Calculated properties

- Al(CH3)I2 on the mixed aluminum/scandium-terminated Al3Sc (111) surface: detailed balance with unit sticking on RPBE//rev-vdW-DF2 (remark: the same calculation in rev-vdW-DF2 missed its lab check on binding energies) log10 of the desorption rate constant in s⁻¹ (200 °C) 6.1, log10 of the desorption rate constant in s⁻¹ (300 °C) 8.0, log10 of the desorption rate constant in s⁻¹ (400 °C) 9.3
- chd ligand (1,3-cyclohexadiene) bound to the W(110) surface, chd: 1,3-cyclohexadiene: detailed balance with unit sticking on rev-vdW-DF2 (remark: this method missed its lab check on binding energies) log10 of the desorption rate constant in s⁻¹ (200 °C) -11.1, log10 of the desorption rate constant in s⁻¹ (300 °C) -6.0, log10 of the desorption rate constant in s⁻¹ (400 °C) -2.4
- (CH3)2NNH2/β-Mo2N(001) (mixed Mo/N termination): detailed balance with unit sticking on rev-vdW-DF2 (remark: this method missed its lab check on binding energies) log10 of the desorption rate constant in s⁻¹ (200 °C) -0.8, log10 of the desorption rate constant in s⁻¹ (300 °C) 2.4, log10 of the desorption rate constant in s⁻¹ (400 °C) 4.7
- Si2Cl6/NbSi2(10-12) (Si-terminated): detailed balance with unit sticking on rev-vdW-DF2 (remark: this method missed its lab check on binding energies) log10 of the desorption rate constant in s⁻¹ (200 °C) 12.1, log10 of the desorption rate constant in s⁻¹ (300 °C) 12.9, log10 of the desorption rate constant in s⁻¹ (400 °C) 13.4